Calculated properties

Cs3Li3Fe3AsS5 (space group P1), middle dopant pair
functional: PBEsol0
net spin magnetisation per cell: 26 Bohr magnetons
maximum site-projected spin moment: 3.635 Bohr magnetons

Mg4RhAu2Ag (space group R-3m), neutral magnesium vacancy (VMg) (next to 1 Ag, 4 Au, 6 Mg and 3 Rh), simulation box of 32 atoms
functional: HSE06
density of electronic states g(E) within roughly 0.4 eV on either side of the Fermi level: 0.292 states/eV per atom